- Si, Au-F pair (Au(Si)–F(i)), charge 0, spin 1, about Cs symmetry, nucleus: Si with 4 Si at 2.34 to 2.36 Å, 3.73 Å from the atom with the most spin, mean of 2 alike: HSE06 (remark: the ground state is unsure; the isotropic part lacks core polarization) principal ²⁹Si hyperfine value (smallest in size) -14.0 MHz, principal ²⁹Si hyperfine value (middle in size) -14.5 MHz, principal ²⁹Si hyperfine value (largest in size) -21.8 MHz